Calculated properties

Compound; Space group; Case; Functional; Remark; Result
hydroxylated α-Al2O3(0001) with a bridging OH density of 15.3 nm⁻²; -; "band of the bend of CH bonded to two C and Ru (mixed with the C-C stretch of CH bonded to two C and Ru; umbrella of CH3 bonded to C; the highest in wavenumber of 5 such; 2 modes per cell) at the reacting site after the step O-H* + Ru(EtCp)2 → O-Ru(EtCp)* + EtCpH, 1.4 nm² surface cell"; rev-vdW-DF2; "such values missed their lab check in r2SCAN+rVV10; the product may have lower forms"; intensity-weighted mean harmonic frequency 1352 cm-1
α-quartz SiO2(10-10) with 7.6 vicinal silanols per nm²; -; gain peak (mostly the O-H stretch of OH bonded to Si) in the infrared difference spectrum (after less before, reacting groups only, field normal to the surface, 20 cm-1 line width) of the step O-H* + HfCl4 → O-HfCl3* + HCl, 1.3 nm² cell; r²SCAN+rVV10; "such values missed their lab check in r2SCAN+rVV10; the product may have lower forms"; harmonic frequency 3792 cm-1
H-saturated Si(100)-2×1 (two H per dimer, one on each Si); -; gain peak (mostly the bend of CH bonded to two C) in the infrared difference spectrum (after less before, reacting groups only, field normal to the surface, 20 cm-1 line width) of the step Si-H* + CoCp2 → Si-C5H5* + CoH(C5H5), 1.2 nm² surface cell; r²SCAN+rVV10; the product may have lower forms; harmonic frequency 1101 cm-1
otherwise H-passivated (110) surface of Ge; -; band of the antisymmetric B-H stretch of BH2 bonded to two Ge (one mode per cell) at the reacting site after the step B2H6(g) → BH3* + BH3(g) (at two bonded surface atoms (bare Ge and bare Ge)), 1.4 nm² surface cell; r²SCAN+rVV10; the product may have lower forms; "harmonic frequency 2653 cm-1; anharmonic vibrational frequency in the Morse approximation 2551 cm-1; harmonic frequency of the deuterated isotopologue (D replacing H) 1988 cm-1"
a-InGaZnO4 terminated by OH at an areal density of 6.9 nm⁻²; -; band of the O-H stretch of hydrogen-bonded OH bonded to Ga and In (one mode per cell) at the reacting site before the step O-MoO2Cl* + H2O → O-MoO2(OH)* + HCl (earlier: MoO2Cl2 binds at O-H and loses Cl as HCl), 1.2 nm² surface cell; DFT-PBEsol; "such values missed their lab check in r2SCAN+rVV10; one small patch, and a learned potential made the glass"; harmonic frequency 3109 cm-1
ZnTe; F-43m; interstitial H, charge +1, C3v symmetry, local vibrational mode: the highest of 2, mainly a stretch of Te-H; DFT-r2SCAN; -; "harmonic vibrational frequency 1940 cm-1; harmonic wavenumber for a supercell of 64 lattice sites with single-k-point sampling 1942 cm-1; harmonic vibrational frequency of the deuterated defect (H → D) 1377 cm-1"
MgO; Fm-3m; B on Mg's site next to Ga on Mg's site, charge +2, Cs symmetry, local vibrational mode: the 3rd highest of 4, mostly of atoms other than the defect's B; DFT-r2SCAN; its lab check passed, but had no case like this; "harmonic vibrational frequency 859 cm-1; harmonic LVM frequency for ¹⁰B instead of ¹¹B at the defect B site 862 cm-1"
ordered Hf0.5Zr0.5O2; Pc; pair made of La substituting for Hf and N substituting for O, polar orthorhombic phase, Hf and Zr in alternate (001) planes, charge +2, at a 4-fold site of O, C1 symmetry, local vibrational mode: the highest of 2; HSE06 at r²SCAN's lattice; its lab check passed, but had no case like this; harmonic vibrational frequency 1021 cm-1
gallium nitride (GaN); -; pair made of P substituting for N and a F interstitial defect, charge -1, Cs symmetry, local vibrational mode: the 3rd highest of 9, mostly of atoms other than the defect's F, in a phonon gap; PBEsol at r²SCAN's lattice; "its lab check passed, but had no case like this; the structure may be metastable in r2SCAN"; harmonic vibrational frequency 501 cm-1
beta-silicon carbide; -; pair made of B substituting for Si and a C-on-Si antisite defect, 3C polytype, charge 0, Cs symmetry, local vibrational mode: the 2nd highest of 6, mostly of atoms other than the defect's C and B, in a phonon gap; HSE06 at r²SCAN's lattice; its lab check passed, but had no case like this; harmonic vibrational frequency 717 cm-1
cubic scandia; -; pair made of N substituting for O and an O monovacancy, charge +1, C1 symmetry, local vibrational mode: the only one, mainly a stretch of Sc-N; HSE06 at r²SCAN's lattice; its lab check passed, but had no case like this; harmonic vibrational frequency 762 cm-1
bare Ru(0001); -; "band of the skeletal bend at C bonded to Ni and O (mixed with the skeletal bend at Ni bonded to three C and three Ru; 2 modes per cell) at the reacting site after the step Ni(CO)4 → Ni(CO)3* + CO*, 1.0 nm² cell"; r²SCAN+rVV10; "such values missed their lab check in r2SCAN+rVV10; the product may have lower forms"; intensity-weighted mean harmonic frequency 370 cm-1